- clean (110) surface of tungsten, tetrakis(tert-butoxo)hafnium adsorbed on a full inhibitor layer of (dimethylamino)trimethylsilane (bound by SiMe3(NMe2) → SiC5H14N* + ½ H2; 2.0 per nm²), simulation cell cross-section 1.48 nm²: r2SCAN+rVV10 min. d(H···H) between adsorbate and inhibitor 2.21 Å, Hf height of the precursor above the pristine layer's top heavy atom 2.8 Å, net Bader charge on the adsorbed molecule -0.01 e
- a-Si3N4 surface bearing 4.3 NH2 groups and 4.3 NH groups per nm², (benzene)(1,3-cyclohexadiene)ruthenium adsorbed on a full inhibitor layer of acetylacetone (enol) (bound by Hacac + NH2* → C5H7O2* + NH3; 3.4 per nm²), simulation cell cross-section 1.16 nm²: r2SCAN+rVV10 (remark: one patch of a glass that a learned potential made; the slab has a lower form) min. d(H···H) between adsorbate and inhibitor 2.21 Å, Ru height of the precursor above the pristine layer's top heavy atom 2.5 Å, net Bader charge on the adsorbed molecule 0.00 e
- clean (110) surface of molybdenum, bis(ethylbenzene)molybdenum adsorbed on a full inhibitor layer of acetylacetone (enol) (bound by Hacac → C5H7O2* + ½ H2; 3.3 per nm²), simulation cell cross-section 1.54 nm²: r2SCAN+rVV10 min. d(H···H) between adsorbate and inhibitor 2.30 Å, Mo height of the precursor above the pristine layer's top heavy atom 3.7 Å, net Bader charge on the adsorbed molecule 0.06 e
- amorphous SiO2 with 4.1×10¹⁴ OH/cm², tetrakis(ethylmethylamido)hafnium adsorbed on a full inhibitor layer of butylphosphonic acid (bound by BuPO3H2 + OH* → PC4H10O3* + H2O; 3.4 per nm²), simulation cell cross-section 1.45 nm²: r2SCAN+rVV10 (remark: one patch of a glass that a learned potential made; the slab has a lower form) min. d(H···H) between adsorbate and inhibitor 2.08 Å, Hf height of the precursor above the pristine layer's top heavy atom 0.8 Å, net Bader charge on the adsorbed molecule 0.01 e
- clean (0001) surface of ruthenium, (cyclopentadienyl)tris(dimethylamido)hafnium adsorbed on a full inhibitor layer of pyridine (bound by pyridine → pyridine*; 2.5 per nm²), simulation cell cross-section 1.57 nm²: r2SCAN+rVV10 min. d(H···H) between adsorbate and inhibitor 2.11 Å, Hf height of the precursor above the pristine layer's top heavy atom 3.9 Å, net Bader charge on the adsorbed molecule 0.02 e
- amorphous HfO2 with 6.7×10¹⁴ OH/cm², (cyclopentadienyl)tris(dimethylamido)hafnium adsorbed on a full inhibitor layer of ethanol (bound by EtOH + OH* → C2H5O* + H2O; 5.9 per nm²), simulation cell cross-section 1.19 nm²: r2SCAN+rVV10 (remark: one patch of a glass that a learned potential made) min. d(H···H) between adsorbate and inhibitor 2.26 Å, Hf height of the precursor above the pristine layer's top heavy atom 1.6 Å, net Bader charge on the adsorbed molecule 0.02 e
- clean (111) surface of copper, (cyclopentadienyl)tris(dimethylamido)hafnium adsorbed on a full inhibitor layer of acetic acid (bound by AcOH → C2H3O2* + ½ H2; 6.7 per nm²), simulation cell cross-section 1.48 nm²: r2SCAN+rVV10 min. d(H···H) between adsorbate and inhibitor 2.28 Å, Hf height of the precursor above the pristine layer's top heavy atom 4.3 Å, net Bader charge on the adsorbed molecule 0.01 e
- bare TiN(100), tetrakis(dimethylamido)hafnium adsorbed on a full inhibitor layer of trimethoxy(propyl)silane (bound by Si(nPr)(OMe)3 → SiC5H13O2* + CH3O*; 1.7 per nm²), 1.78 nm² cell: r2SCAN+rVV10 (remark: its electronic state is in doubt) min. d(H···H) between adsorbate and inhibitor 2.07 Å, Hf height of the precursor above the pristine layer's top heavy atom 2.3 Å, net Bader charge on the adsorbed molecule 0.01 e